DFT results

PBEsol run on CuNi2W in P4/mmm finished: computed band gap = 0.00 eV
DD-r²SCANH run on BN (boron nitride) in P6_3/mmc, initially NiAs-type finished: computed band gap = 2.59 eV; vs measured: BN (phase not stated): band gap = 6.0 eV (indirect)
r²SCAN+rVV10 run on Fe2YMg2 in I4/mmm finished: atomic volume = 19.6 Å³/atom
PBEsol run on Ga2BNSb2 in Imm2 finished: DOS within ~0.2 eV of E_F = 0.403 states/eV per atom